Computed values

Formula & Space group & System & Theory & Result \\
\hline
dysprosium tin sulfide (Dy$_{2}$SnS$_{5}$) & Pbam & - & r2SCAN & volume 20.8 Å³ per atom \\
Zr2AgCd & P4mm & - & r2SCAN & bulk modulus 94 GPa \\
Zr-Ni-Hg compound Zr$_{2}$Ni$_{2}$Hg & P4/mbm & - & r2SCAN & theoretical band gap 0.00 eV \\
scandium indium oxide (Sc$_{2}$In$_{4}$O$_{9}$) & P$\bar{3}$c1 & (01$\bar{1}$2)-oriented surface & r2SCAN+U & surface energy 1.31 J/m² \\